Computed values

compound	space group	functional	remark	result
monoclinic Zn2Sr2P3	C2/m	r²SCAN	-	elastic constant (C44) 49.1 GPa; elastic constant (C55) 43.6 GPa; elastic constant (C66) 35.8 GPa; elastic constant (C15) -6.3 GPa; elastic constant (C25) 3.2 GPa; elastic constant (C35) -5.0 GPa
orthorhombic CsB3H8	Cmcm	r²SCAN	-	elastic constant (C44) 2.4 GPa; elastic constant (C55) 3.6 GPa; elastic constant (C66) 5.8 GPa
triclinic KPrS2O8	P-1	r²SCAN	-	elastic constant (C44) 33.8 GPa; elastic constant (C55) 32.0 GPa; elastic constant (C66) 29.8 GPa; elastic constant (C14) -9.4 GPa; elastic constant (C15) 1.3 GPa; elastic constant (C16) -3.2 GPa
rhombohedral SnZn2Au4Cu	R-3m	r²SCAN	elastically unstable	elastic constant (C11) 156 GPa; elastic constant (C12) 103 GPa; elastic constant (C13) 77.9 GPa; elastic constant (C33) 85.6 GPa; elastic constant (C44) 5.4 GPa; elastic constant (C14) -15.5 GPa
rhombohedral Mo2NiBaO8	R-3	r2SCAN+U	-	elastic constant (C11) 109 GPa; elastic constant (C12) 36.3 GPa; elastic constant (C13) 32.5 GPa; elastic constant (C33) 54.8 GPa; elastic constant (C44) 33.3 GPa; elastic constant (C14) 16.7 GPa
tetragonal Pt8Mg	I4/mmm	r²SCAN	-	elastic constant (C11) 375 GPa; elastic constant (C12) 155 GPa; elastic constant (C13) 201 GPa; elastic constant (C33) 327 GPa; elastic constant (C44) 107 GPa; elastic constant (C66) 66.6 GPa
monoclinic NiCa2N2	C2/m	r²SCAN	-	elastic constant (C44) 16.9 GPa; elastic constant (C55) 34.3 GPa; elastic constant (C66) 39.3 GPa; elastic constant (C15) 8.9 GPa; elastic constant (C25) -9.6 GPa; elastic constant (C35) 27.8 GPa
orthorhombic Zn5WTi6	Cmmm	r²SCAN	-	elastic constant (C11) 252 GPa; elastic constant (C12) 35.1 GPa; elastic constant (C13) 111 GPa; elastic constant (C22) 235 GPa; elastic constant (C23) 110 GPa; elastic constant (C33) 170 GPa
orthorhombic Ni7Co5	Cmmm	r²SCAN	-	elastic constant (C11) 416 GPa; elastic constant (C12) 81.0 GPa; elastic constant (C13) 179 GPa; elastic constant (C22) 409 GPa; elastic constant (C23) 181 GPa; elastic constant (C33) 297 GPa
orthorhombic In2IrSc8	Immm	r²SCAN	-	elastic constant (C11) 140 GPa; elastic constant (C12) 43.5 GPa; elastic constant (C13) 36.9 GPa; elastic constant (C22) 131 GPa; elastic constant (C23) 48.3 GPa; elastic constant (C33) 125 GPa
hexagonal GaHfPd2	P63/mmc	r²SCAN	-	elastic constant (C11) 260 GPa; elastic constant (C12) 136 GPa; elastic constant (C13) 112 GPa; elastic constant (C33) 271 GPa; elastic constant (C44) 43.7 GPa
monoclinic Ga2TeSeS	Cc	r2SCAN+rVV10	-	elastic constant (C46) -1.0 GPa
tetragonal AuPtMg2Ba	I4mm	r²SCAN	-	elastic constant (C11) 85.5 GPa; elastic constant (C12) 38.4 GPa; elastic constant (C13) 48.4 GPa; elastic constant (C33) 87.9 GPa; elastic constant (C44) 23.4 GPa; elastic constant (C66) 24.5 GPa
cubic FeMgBa2O6	Fm-3m	r2SCAN+U	-	elastic constant (C11) 198 GPa; elastic constant (C12) 90.4 GPa; elastic constant (C44) 82.1 GPa
orthorhombic Pt3Ni3Sc2	Pmmm	r²SCAN	-	elastic constant (C11) 275 GPa; elastic constant (C12) 140 GPa; elastic constant (C13) 139 GPa; elastic constant (C22) 288 GPa; elastic constant (C23) 145 GPa; elastic constant (C33) 282 GPa
monoclinic AuIrBa6	C2/m	r2SCAN+rVV10	-	elastic constant (C11) 30.6 GPa; elastic constant (C12) 5.4 GPa; elastic constant (C13) 11.5 GPa; elastic constant (C22) 16.8 GPa; elastic constant (C23) 5.2 GPa; elastic constant (C33) 27.4 GPa